Calculations on Si-terminated tetragonal WSi2(112) with Ir substituted for one first-layer Si atom (optimized geometry has Ir off its nominal site) with BEEF-vdW on rescaled rev-vdW-DF2 geometries (remark: the same calculation in rev-vdW-DF2 missed its lab check on pure metals; metastable, as the impurity lies over 1 eV lower away from the site) yield an E_sub (Ir replacing Si, solid Ir and Si as references) of 0.89 eV and an E_segr from a like site at 4.4 Å depth to this site (negative if exothermic) of -1.40 eV. Calculations on a surface Zr atom (bonded to 6 O, and to O of the adsorbate; 1.1 Å below the adsorbate-free surface's top heavy atom) beside the adsorbed product of the step O-Hf(C5H5)(NMe2)2* + H2O → O-Hf(C5H5)(NMe2)(OH)* + HNMe2 (earlier: HfCp(NMe2)3 binds at O-H and loses NMe2 as HNMe2) on hydroxylated (001) face of monoclinic-phase ZrO2 bearing 7.5 bridging OH groups per square nanometer (adsorbed at a surface density of 0.93 × 10¹⁴ per cm²) with HSE06 ΔSCF on r2SCAN+rVV10 geometries (remark: its lab check passed, but had no case like this; its calibration, in a metal, may not carry over; the product may have lower forms; less sure, as electrons probably drifted into a level that the hole pulls down; less sure for a transition metal in a compound) yield a Zr 3d5/2 core-level binding energy (CLBE, from the surface's pre-adsorption vacuum level, aligned to one measured peak) of 186.48 eV. Calculations on an O atom (bonded to 2 Ga and 1 Zn; 2.81 Å from the defect) at an O vacancy with one H 4.2 Å away (charge -1; as H on metal; the missing O was bonded to 2 In and 1 Zn; the metals nearest to the vacant site are In at 1.6 Å, In at 1.8 Å, Zn at 2.2 Å, Zn at 2.6 Å and In at 3.4 Å) in amorphous InGaZnO4 of low density (5.24 g/cm³) with HSE06 on r2SCAN geometries (remark: such values missed their lab check; a learned potential made the glass; metals trap two of the electrons, and in HSE06 such forms are almost never as stable as charge +1; the sign means little, as η is near 1) yield an electric quadrupole coupling constant C_Q of the O-17 nucleus of 4.47 MHz. Calculations on interstitial H in amorphous In2O3 (in cells of 150 atoms) (averaged across sites, EF at the CBM, relative to half the H2 energy) with DD-PBE0 (remark: a learned potential made the glass; not checked against measurements; some of its traps are shallow in r2SCAN, and may ionise in a larger cell) yield a ΔEf (charge -1) of 1.09 eV. Calculations on the gas-phase ion-pair formation e⁻ + Mo(NtBu)(NH2) → Mo(NH2)⁻ + NtBu⁺ (rearranged) + e⁻ with CCSD(T)//ωB97X-D3(BJ) (remark: not checked against measurements) yield a reaction threshold energy from thermochemistry at 0 K of 10.45 eV. With r2SCAN+rVV10//rev-vdW-DF2, we obtain for AlH3(N(CH3)3) adsorbed on Rh(111) precovered with 1.9 acac per nm² (1.57 nm² cell, acac: acetylacetonate) (remark: the same calculation in rev-vdW-DF2 missed its lab check on clean surfaces; it may split as it lands; the slab's lower magnetic state isn't used) a surface binding energy of the adsorbate, Eb (negative if bound) of -4.24 eV. Calculations on a Cl atom (bonded to 3 Pt of the surface) of the adsorbed product of the step TaCl5 → TaCl4* + Cl* on bare Pt(111) (coverage 0.94 per nm²) with r2SCAN ΔSCF on r2SCAN+rVV10 geometries (remark: its lab check passed, but had no case like this; the program warned about the relaxation's electronic state; the product may have lower forms) yield a BE(Cl 2p3/2) relative to the Fermi edge with single-line experimental calibration of 198.38 eV. With transition-state theory on PBEsol, we obtain for a single Mg adatom at a close-packed step of V(110) (remark: the same calculation in r2SCAN+rVV10 missed its lab check on barriers; the search for paths was incomplete; a saddle lies slightly off the traced path) a rate constant k(25 °C) per path for descent of the step by hopping of 120 s⁻¹, a rate constant k(100 °C) per path for descent of the step by hopping of 14000 s⁻¹, a rate constant k(250 °C) per path for descent of the step by hopping of 3.4e+06 s⁻¹ and a rate constant k(400 °C) per path for descent of the step by hopping of 7e+07 s⁻¹. With ωB97M-V/SMD//B3LYP-D4 with no outer waters, we obtain for the [Pb(C2O4)2]²⁻ anion in water (distorted pyramidal, with the ion at the apex, singlet, ligand bound by 4 carboxyl O; ligand, in any protonation state: oxalate) an IAO partial charge of Pb of 1.28 e and a mean intrinsic atomic orbital charge per oxalate ligand of -1.64 e. Calculations on a cluster of 5 rhodium atoms on hydroxylated monoclinic HfO2(-111) with terminal and bridging OH densities of 2.3 and 2.3 per nm² (putative global minimum, unreacted with the surface) with r2SCAN+rVV10 (remark: this method missed its lab check; may include a change of the surface itself; rests on an intact structure that is metastable against reacting with the surface) yield an energy to remove one atom from the cluster as an isolated adatom of 1.22 eV. Calculations on the reaction I* + H* → HI(g) (recombinative desorption) at the two atoms of one dimer (Si-I and Si-H) on otherwise Cl-covered Si(001)-2×1 (2.36 nm² cell) with HSE06-D3(BJ)//r2SCAN+rVV10 (remark: its k-points omit Γ, so the gap may be too wide; the saddle may be that of another motion) yield a calculated E_gap (thin slab, incl. surface states, TS) of 1.83 eV. Calculations on a wurtzite Al0.67Sc0.33N(0001) capacitor with short-circuited Pt(111) electrodes (8 cation planes thick, ordered alloy with zigzag chains of the rarer cation, fcc Pt strained to fit the film, abrupt single-domain model, with 1 N removed and 1 O added for each outermost cation at its top interface) with LDA on r2SCAN+rVV10 geometries (remark: not checked against measurements; a band edge is near the Fermi level in r2SCAN+rVV10, so carriers may spill into the film; such voltages were far off in lab checks, mostly with the wrong sign) yield a built-in potential at zero displacement field (top minus bottom electron barrier) of -0.99 V.